geikielite (MgTiO<sub>3</sub>) [R-3], -4.5% [0001] uniaxial strain | WC | calculated lowest direct band-gap energy E<sub>dir</sub> 3.582 eV [lab value: unstrained MgTiO3 (R-3): band gap 3.7 eV (298 K)]
Cu<sub>7</sub>Sn [Fm-3m] | GFN1-xTB (tight binding) | volume 14.0 Å³ per atom
YSc<sub>2</sub>InN [P4/mmm] | HSE12 (remark: without LO-TO splitting) | ω<sub>max</sub>(Γ) 481 cm-1
ZrIrCoAl [F-43m] | r2SCAN meta-GGA | formation energy per atom -0.82 eV/atom
LiRh<sub>6</sub>Si<sub>4</sub> [P-6m2] | PET-MAD-S 1.6 (machine-learned potential) | bulk modulus 190 GPa
HgP<sub>2</sub> [Pna2<sub>1</sub>] | HLE17 | electron effective mass m* 0.25 m_0
ordered PbS<sub>0.4</sub>Te<sub>0.6</sub> [C2/m] | TPSS (remark: doubtful) | electron effective mass m* 0.14 m_0
Cs<sub>2</sub>PbZn<sub>2</sub>Te<sub>4</sub> [C2/m] | HSE06 hybrid DFT | calculated lowest direct band-gap energy E<sub>dir</sub> 1.774 eV